DFT results

formula; symmetry; system; functional; remark; result; measured
EuAgCuGe2; F222, orthorhombic; -; PBEsol; -; volume 18.6 Å³/atom; -
V2GaC MAX phase(10-10) surface; -; t_film = 12.6 Å; rev-vdW-DF2; -; calculated band gap 0.00 eV; -
In5Ga3Te8; I4/mmm, tetragonal; In_Te⁰ center (next to 1 Ga and 5 In), 32-atom simulation cell; BLYP; -; density of states within about 0.4 eV of the Fermi level 0.418 states/eV per atom; -
Bi2Si3O9; P63/m, hexagonal; Se_Bi center, 1 out of 4; vdW-DF-C09; doubtful: it includes the strain energy of another functional's geometry; substitution energy 5.40 eV; -
reidite (ZrSiO4); I41/a; Mg substituting for Zr, 1 in 8; SCAN+rVV10; -; "net spin moment of the cell 1.998 μB; largest spin moment on one atom 0.180 μB"; -
TaIr2Cu; P4/mmm, tetragonal; Ta_Cu⁰ center, 32-atom cell, chemical potentials of the pure elements; PBEsol; -; defect formation energy 0.00 eV; -
MgInBr3(001) surface; Pnma, orthorhombic; t_film = 15.1 Å; LDA; doubtful: it includes the strain energy of another functional's geometry; surface energy 0.16 J/m2; -
ScRh2NiB; P4/mmm, tetragonal; V_Rh⁰ center, 30-atom cell, chemical potentials of the pure elements; PBEsol; -; defect formation energy 1.94 eV; -
LuIrAl; P-62m, hexagonal; -; HSE06; -; density of states within about 0.2 eV of the Fermi level 0.457 states/eV per atom; -
PtN2; Pa-3; Ge substituting for N, 1 in 16; HSE06; doubtful; "calculated widest gap near the Fermi level 0.963 eV; net spin moment of the cell 0.250 μB; largest spin moment on one atom 0.016 μB"; -
InNiBi(110) surface; F-43m, cubic; t_film = 11.2 Å; r²SCAN; -; work function 4.28 eV; -
Mn3Pt(311) surface; Pm-3m, cubic; t_film = 6.5 Å; r²SCAN; doubtful; surface energy 1.58 J/m2; -
Hf2Pt2InSb(110) surface; I-42d, tetragonal; t_film = 4.5 Å; HSE06; -; calculated smallest direct gap 0.322 eV; -
Bi; P63/mmc; (10-10) surface, 9.3 Å film; HSE06; -; work function 4.00 eV; Bi (rhombohedral, R-3m): work function = 4.34 eV
Cr3N2(0001) surface; R-3c, rhombohedral; t_film = 4.7 Å; HSE06; -; density of states within about 0.2 eV of the Fermi level 0.513 states/eV per atom; -
L12 NbRu3; -; Ag_Nb center, 1 out of 8; r²SCAN; -; "lattice constant a 3.870 Å; mean distance from the doped site to its 12 nearest neighbours 2.725 Å; change in volume per atom -0.121 %"; -